Calculated properties

FePdNi [Imm2, no. 44], (010)-oriented surface, 5.3 Å film by LDA → work function 4.92 eV
LiAuSn$_{2}$ [P$\bar{3}$m1, no. 164] by LDA → elastic Debye temperature 174.3 K
marcasite-type RuSb2 [Pnnm], (100) surface, 15.0 Å film by HSE06 (remark: doubtful: the step to a band edge, which was taken from another method's bands, may not hold here) → work function 4.82 eV
CdHg4Se5 [I-4m2], (100) surface, 4.4 Å film by PBE → surface energy 0.11 J/m2